Formula & Space group & System & measured & Method & Remark & Electron affinity χ [eV] \\
\hline
orthorhombic ordered SnS$_{1.5}$Se$_{0.5}$ & Pmn2$_{1}$ & sheet, 2-layer & - & r2SCAN+D3(BJ) & doubtful & 5.2 \\
In3AlP4 & P3m1 & (11-20) surface, 4.1 Å film & - & RPBE & - & 3.3 \\
GeCrTe3 & R-3 & sheet, 2 layers & - & PBEsol & - & 4.7 \\
(110)-oriented 3C-SiC surface & - & H-terminated 7.8 Å slab & - & PBE0@PBE & - & 2.4 \\
(110)-oriented orthorhombic Li1 N3 Si2 surface & Cmc2$_{1}$ & 4.6 Å slab & - & WC & - & 1.9 \\
Al2O3 & - & (0001) film, about 9 Å thick, with Sc for the outermost Al & - & HSE06 & - & 1.2 \\
monoclinic Bi1 Sb1 Te3 & C2/m & sheet, 1L & - & HSE06 & - & 4.2 \\
orthorhombic Sb2 Se3 & Pnma & sheet, 3-layer & Sb2 Se3 (Pnma): electron affinity 4.15 eV & PBEsol+D3(BJ) & - & 4.3 \\
(110)-oriented cubic cadmium oxide CdO surface & F$\bar{4}$3m & 7.3 Å slab & - & PBE & - & 5.1 \\
(0001)-oriented corundum-type In$_{2}$O$_{3}$ surface & - & 14.6 Å slab & In2O3 (Ia-3): electron affinity 4.5 eV & revPBE & - & 4.9 \\
(010)-oriented orthorhombic ordered Ga$_{0.5}$Al$_{0.5}$P surface & Pmc2$_{1}$ & 13.3 Å slab & - & PBE+D3 & - & 3.8 \\
tin sulfide SnS$_{2}$ & - & neutral sulfur-on-tin antisite (SSn) in a sheet, 36 atoms per supercell & - & PBEsol+D3(BJ) & - & 5.3 \\
CsI & - & (110) film, about 11 Å thick & - & r2SCAN+D4 & - & 1.3 \\
Ge2AsP & - & sheet & - & RPBE & doubtful & 3.8 \\
PbBrI & P3m1 & sheet, 3 layers & - & HSE06@PBE & doubtful & 3.6 \\
(11$\bar{2}$0)-oriented rhombohedral ordered ZnSe$_{0.5}$Te$_{0.5}$ surface & R3m & 6.3 Å slab & - & PBE & - & 3.7 \\
(010)-oriented orthorhombic CaF$_{2}$ surface & - & 7.1 Å slab & - & LDA & - & 0.9 \\
periclase (MgO) & - & (110) face, 10.5 Å slab & MgO (Fm-3m): electron affinity 1.2 eV & r2SCAN & - & 2.3 \\
monoclinic ordered W$_{0.5}$Mo$_{0.5}$Te$_{2}$ & Cm & sheet, 1L & - & LDA & - & 3.9 \\
(100)-oriented tetragonal ordered PbS$_{0.5}$Se$_{0.5}$ surface & P4/nmm & 8.6 Å slab & - & PBE & - & 3.5 \\
magnesium selenide MgSe & - & (11-20) film, slab thickness of about 8 Å & - & PW91 & - & 3.5 \\
(100)-oriented tetragonal Pb3 S1 Se1 Te1 surface & I4mm & 8.7 Å slab & - & HSE06 & - & 3.7 \\
hexagonal Se1 Te1 W1 & P6$_{3}$mc & sheet, 3-layer & - & r2SCAN+rVV10 & doubtful & 3.2 \\
(001)-oriented monoclinic Ba1 S3 Se1 surface & P2$_{1}$/m & 13.6 Å slab & - & PBEsol & - & 3.9 \\
stishovite (SiO$_{2}$) & P4$_{2}$/mnm & (100) face, 6.4 Å slab & SiO2 (phase not stated): electron affinity 0.9 eV & HSE06@PBE & - & 3.6 \\
monoclinic ordered Bi$_{2}$S$_{1.5}$Se$_{1.5}$ & C2/m & sheet, 1L & - & PBE+D3 & - & 5.1 \\
AlN & Fm-3m & (110) surface, 5.7 Å film & AlN (wurtzite, P63mc): electron affinity 1.9 eV (298 K) & PBE+D3(BJ) & - & 3.8 \\
(10$\bar{1}$0)-oriented rhombohedral ordered PbS$_{0.75}$Se$_{0.25}$ surface & R$\bar{3}$m & 6.2 Å slab & - & SCAN & - & 4.3 \\
(010)-oriented orthorhombic aluminum niobium oxide AlNbO$_{4}$ surface & Pnc2 & 9.2 Å slab & - & HSEsol & - & 4.2 \\
(100)-oriented tetragonal As1 B1 In2 P2 surface & I$\bar{4}$m2 & 3.8 Å slab & - & PBE & - & 4.0 \\
(11$\bar{2}$0)-oriented rhombohedral sodium bismuth telluride NaBiTe$_{2}$ surface & R3m & 7.9 Å slab & - & PBE0@PBE & - & 3.5 \\
monoclinic S1 Te1 W1 & C2/m & sheet, 1L & - & PBE+D3(BJ) & - & 3.4 \\